DFT results

Crystal & System & Theory & Remark & H-Cl distance at the transition state (a bond that the reaction forms) [Å] & Sn-O distance at the transition state (a bond that the reaction forms) [Å] & O-H distance at the transition state (a bond that the reaction breaks) [Å] & Sn-Cl distance at the transition state (a bond that the reaction breaks) [Å] & Lower bound on the transition state's imaginary frequency [cm-1] \\
\hline
hydroxylated β-Ga2O3(010), with 5.8 terminal OH and 5.8 bridging OH per nm² & reaction O-SnCl3* + H2O → O-SnCl2(OH)* + HCl (co-reactant's ligand exchange; following O-H* + SnCl4 → O-SnCl3* + HCl; the grafted Sn is bonded to one O and two OH of the surface), 1.37 nm² cell & r2SCAN+rVV10 & the saddle covers only part of the step & 2.07 & 2.26 & 0.99 & 2.95 & 87 \\